Computed values

| Formula | Symmetry | System | Functional | Remark | Result |
|---|---|---|---|---|---|
| Cr5Co | Cmmm | (100) surface, 5.9 Å film | MEAM (force field) | - | surface energy γ 1.94 J/m2 |
| CoPtPdNi | I-4m2 | - | PBEsol | without LO-TO splitting | maximum zone-center phonon frequency (no LO-TO splitting) 244 cm⁻¹ |
| hexagonal VNb$_{4}$N$_{5}$ | P$\bar{6}$m2 | oxygen at the nitrogen position (site 2 of 3), 1 of 20 replaced | optB88-vdW | - | electronic density of states near the Fermi level (within about 0.4 eV) 0.128 states/eV per atom |
| tetragonal Ca$_{4}$Sr$_{4}$SiGe$_{3}$ | I4mm | - | LDA | doubtful: it includes the strain energy of another functional's geometry | enthalpy of mixing ΔH$_{mix}$ from the P4/nmm end members SrCaGe and SrCaSi 0.113 meV/atom |